CsCl-type nickel monosilicide | DFT (PBEsol) | electronic density of states near the Fermi level (within about 0.2 eV) 0.286 states/eV per atom